Formula & Symmetry & Theory & Result & observed \\
\hline
ordered YAs0.25P0.75 & Pm-3m, No. 221 & PET-OMAD-S (machine-learned potential) & bulk modulus 75 GPa & - \\
lanthanum yttriate & R-3c, No. 167 & HSE06@PBE & theoretical band gap 6.0 eV & - \\
Ba2InVO6 & Fm-3m, No. 225 & SevenNet-l3i5 (machine-learned potential) & lowest optical phonon at the zone centre (negative if imaginary) 100.4 cm⁻¹ & - \\
NaCl-type lithium hydride & - & PET-OMAD-S (machine-learned potential) & bulk modulus 37 GPa & bulk modulus 33.6 GPa (polycrystal, 298 K, isothermal, 7Li isotope, Murnaghan fit, static compression) \\